Y2O2Te (I4/mmm, tetragonal), (100) surface, 3.9 Å thick film by LDA (remark: doubtful: it includes the strain energy of another functional's geometry) => surface energy per unit area 1.07 J/m²
WVSi4 (Cmmm, orthorhombic), (010) surface, 3.9 Å thick film by r2SCAN+rVV10 (remark: doubtful: it includes the strain energy of another functional's geometry) => surface energy per unit area 2.65 J/m²
ordered InAs0.5Sb0.5 (Pmn21, orthorhombic), (100) surface, 4.5 Å thick film by PBE => surface energy per unit area 0.31 J/m²
FeNi (P-6m2, hexagonal), (11-20) surface, 8.6 Å thick film by PBE (remark: doubtful: it includes the strain energy of another functional's geometry) => surface energy per unit area 2.55 J/m²